{"compound": "Ta2W3CN4", "space_group": "Amm2", "method": "GGA-PBE", "density of electronic states g(E) within roughly 0.2 eV on either side of the Fermi level [states/eV per atom]": 0.332}
{"compound": "intermetallic MgAg2", "space_group": "Cmcm", "method": "WC", "remark": "doubtful: it relaxed to a cell whose proportions differ from the given one's by over 8%", "density of electronic states g(E) within roughly 0.2 eV on either side of the Fermi level [states/eV per atom]": 0.290}
{"compound": "CrNi3", "space_group": "R-3m", "method": "BLYP", "density of electronic states g(E) within roughly 0.2 eV on either side of the Fermi level [states/eV per atom]": 1.542, "Fermi velocity averaged over the Fermi surface [10⁵ m/s]": 2.398, "spin polarization ratio near the Fermi energy [%]": -20.65, "largest local spin magnetic moment μ_spin [μ_B]": 0.374}
{"compound": "intermetallic YPt2Ga2", "space_group": "I4/mmm", "system": "-4.5% biaxial strain in the (110) plane", "method": "GGA-PBE", "density of electronic states g(E) within roughly 0.2 eV on either side of the Fermi level [states/eV per atom]": 0.493, "avg. in-plane stress (+ = tension) [GPa]": -2.961}
{"compound": "AgCu2In", "space_group": "F-43m", "method": "GGA-PBEsol", "density of electronic states g(E) within roughly 0.2 eV on either side of the Fermi level [states/eV per atom]": 0.267, "Fermi velocity averaged over the Fermi surface [10⁵ m/s]": 12.86}
{"compound": "intermetallic Ti2W2Cu", "space_group": "Cm", "method": "DFT-LDA", "density of electronic states g(E) within roughly 0.2 eV on either side of the Fermi level [states/eV per atom]": 1.028}
{"compound": "chromium aluminum niobium selenide (Cr2AlNbSe6)", "space_group": "R3", "system": "+1.5% biaxial strain in the (0001) plane, other dimensions held", "method": "revPBE", "density of electronic states g(E) within roughly 0.2 eV on either side of the Fermi level [states/eV per atom]": 0.292, "spin polarization ratio near the Fermi energy [%]": -74.94, "largest local spin magnetic moment μ_spin [μ_B]": 2.598}
{"compound": "platinum sulfide (PtS)", "system": "atomically thin sheet", "method": "r2SCAN+rVV10", "density of electronic states g(E) within roughly 0.2 eV on either side of the Fermi level [states/eV per atom]": 0.510}